Compound  Space group  Method  Result
monoclinic Tl4Te2Se5  Cm  r2SCAN+rVV10  mean Tl Bader volume 30.4 Å3; mean Te Bader volume 30.5 Å3; mean Se Bader volume 32.5 Å3
K2PbZr3O8  R3m  r2SCAN  mean K Bader volume 21.0 Å3; mean Pb Bader volume 31.2 Å3; mean Zr Bader volume 10.5 Å3; mean O Bader volume 16.5 Å3